DFT results

PBE0-D3(BJ) run on gas-phase reaction Nb(NtBu)(OEt)3 → Nb(NtBu)(OEt)2 + OEt finished: Nb-O internuclear distance to the outgoing ligand in the undissociated reactant = 1.902 Å, total Mayer-Wiberg bond order to the leaving ligand = 0.90, relaxed force constant of the cleaved bond, before cleavage = 357 N/m, Q_Bader(L), L = leaving ligand, reactant geometry = -0.60 e, electronic dissociation energy to frozen fragments = 469 kJ mol⁻¹